According to r²SCAN, Eu(OH)I (#12) has an isochoric specific heat capacity (298 K) of 0.268 J/(g K).

According to r²SCAN+rVV10, Zr2Se3S3 (Pm) has an isochoric specific heat capacity (298 K) of 0.354 J/(g K).

According to r²SCAN+rVV10, Cs2PuO2Cl4 (C2/m) has an isochoric specific heat capacity (298 K) of 0.297 J/(g K).

According to r²SCAN, La3O3S (#148) has an isochoric specific heat capacity (298 K) of 0.312 J/(g K).

According to r²SCAN, chalcopyrite CuFeS2 has an isochoric specific heat capacity (298 K) of 0.489 J/(g K).

According to r²SCAN, BaSrGa4O8 (Imm2) has an isochoric specific heat capacity (298 K) of 0.428 J/(g K).

According to r²SCAN+U, V2(PO4)3 (#2) has an isochoric specific heat capacity (298 K) of 0.698 J/(g K).

At the r²SCAN level, BaAl2TeO6 (C2/c) shows an isochoric specific heat capacity (298 K) of 0.442 J/(g K).

According to r²SCAN+rVV10, InSb2S4Cl (C2/m) has an isochoric specific heat capacity (298 K) of 0.356 J/(g K).

According to r²SCAN+U, UB4O8 (#15) has an isochoric specific heat capacity (298 K) of 0.412 J/(g K).

According to r²SCAN, RbBe2P3O10 (C2/c) has an isochoric specific heat capacity (298 K) of 0.667 J/(g K).

At the r²SCAN level, La3NS3 (#62) shows an isochoric specific heat capacity (298 K) of 0.303 J/(g K).